Simulation summary

According to LDA, SnGeSe2 (#26) (remark: doubtful: the k-points may have missed a band edge, or a crossing of bands) has an effective mass of electrons of 0.25 mₑ. According to mBJ, Mg2GaAl3O8 (#8) has an effective mass of electrons of 0.41 mₑ. At the r²SCAN level, wurtzite AlN (+2% uniaxial strain parallel to [11-20]) shows an effective mass of electrons of 0.31 mₑ. According to GGA-PBEsol, Zn2SnGeO6 (R3) has an effective mass of electrons of 0.18 mₑ. At the GGA-PBEsol level, a sheet of Sb2S3 shows an effective mass of electrons of 0.20 mₑ. According to GGA-PBE, LiGaS2 (#156) has an effective mass of electrons of 0.19 mₑ. At the GGA-PBEsol level, ferroelectric LiTaO3 (#161) shows an effective mass of electrons of 1.00 mₑ. At the GGA-PBEsol level, Si5GeN8 (Cc) shows an effective mass of electrons of 0.51 mₑ.